Compound  Space group  System  Method  Remark  Result
LuFe3B4O12  R32  -  PBE+U  -  heat of formation -2.58 eV per atom
rhombohedral barium titanium oxide  R3m, #160  +2% uniaxial strain along [0001]  DFT-PBE  -  strain-induced change in total energy 2.787 meV/atom; uniaxial stress (tension positive) 3.482 GPa
VNbSiN  R3m, #160  at 3 GPa  rSCAN  -  density of states within about 0.2 eV of the Fermi energy 0.911 states/eV per atom; average band velocity magnitude at EF 3.048 10⁵ m/s
InGa3Al3N7  Cm, #8  -  rSCAN  doubtful  directional harmonic mean hole mass ⟨1/mh*⟩⁻¹ 0.689 m_e
Ge3Si5  Amm2  +4.5% biaxial strain in the (001) plane, other dimensions held  CHGNet 0.3.0 (machine-learned potential)  -  lowest zone-centre optic mode frequency (negative when imaginary) 73.59 1/cm
ordered Sn0.6Ge0.4  P4/mbm, #127  +0.5% uniaxial strain along [110]  DFT-PBE  -  mean atomic volume 24.5 Å³/atom
La4LuSc3O12  P-1, #2  +2% uniaxial strain along [001], other dimensions held  DFT (r2SCAN)  -  average nearest-neighbor distance 2.180 Å; minimum distance from La to its nearest neighbors 2.385 Å; maximum first-shell bond length around lanthanum 3.054 Å
ScGa2Al3N6  P3m1, #156  -  HSE03  -  calculated minimum vertical band gap 3.885 eV
In2GaAlO6  R3  -  MACE-MPA-0+D3(BJ) (machine-learned potential)  -  shear modulus (VRH average) 84.48 GPa; Hill Young's modulus EH 218.2 GPa; C11 333.7 GPa; C12 153.6 GPa; C13 98.11 GPa; C33 238.9 GPa
tetragonal BaO2  I4/mmm  -0.8% biaxial strain in the (100) plane  DFT-PBE  -  calculated bandgap energy 2.26 eV
CsGeClI2  Pmmm, #47  -  PET-OMAD-S (machine-learned potential)  -  lowest zone-centre optic mode frequency (negative when imaginary) -150.1 1/cm
Ag5SnPbO6  P312, #149  -0.75% uniaxial strain along [11-20]  DFT (r2SCAN)  -  lattice constant c 6.449 Å; calculated density 8.377 g/cm^3; average nearest-neighbor distance 2.155 Å; minimum distance from Sn to its nearest neighbors 2.098 Å; maximum first-shell bond length around tin 2.101 Å